{"formula": "adsorbate-free β-Si3N4(0001)", "case": "Zr atom (bonded to 4 N, and to 3 N of the surface) of intact adsorbed Zr(NMe2)4, areal coverage of 0.67 per square nanometer", "xc": "r2SCAN ΔSCF on r2SCAN+rVV10 geometries", "remark": "its lab check passed, but had no case like this; the surface is metastable, as it has a lower form; partly dissociated, with a bond stretched by over 18%; its calibration, in a metal, may not carry over; less sure for a transition metal in a compound", "Zr 3d5/2 core-level binding energy (CLBE, from the surface's pre-adsorption vacuum level, aligned to one measured peak) [eV]": 187.09}
{"formula": "an isolated pair of neutral Os and Hg atoms", "case": "lowest electronic state found, relative to the separate atoms", "xc": "scalar-relativistic CCSD(T)", "remark": "not checked against measurements; lacks spin-orbit coupling, which matters here", "pair potential V(r) at r = 2.2 Å [eV]": 1.920}